HSE06//r2SCAN+rVV10 predicts that amorphous HfO2 with an initial OH coverage of 6.7 nm⁻², after substitution of 5.0 OH/nm² by Cl (1.20 nm² cell) (remark: a rebuilt layer, which a real surface needn't reach; one patch of a glass that a learned potential made) has a vacuum-level shift ΔE_vac from the unmodified surface, with the slab-interior potential as reference of 2.01 eV.
HSE06//r2SCAN+rVV10 predicts that initially bare Si0.5Ge0.5(100), with buckled dimers (p(2×2)), after adsorbing 1.6 HCl per nm² (1.23 nm² cell) (remark: one random arrangement of the alloy; r2SCAN+rVV10 missed its lab check on level shifts) has a vacuum-level shift ΔE_vac from the unmodified surface, with the slab-interior potential as reference of 0.31 eV.
rev-vdW-DF2//r2SCAN+rVV10 predicts that hydroxylated m-ZrO2(-111) (4.5 bridging OH nm⁻²) after exchange of 4.5 OH nm⁻² for Br (1.33 nm² cell) has a vacuum-level shift ΔE_vac from the unmodified surface, with the slab-interior potential as reference of 1.54 eV.
HSE06//r2SCAN+rVV10 predicts that originally adsorbate-free amorphous InGaZnO4 following oxygen-to-chlorine exchange (0.9 O removed per nm², 2 Cl added per O removed) (1.16 nm² cell) (remark: one patch of a glass that a learned potential made) has a vacuum-level shift ΔE_vac from the unmodified surface, with the slab-interior potential as reference of 0.23 eV.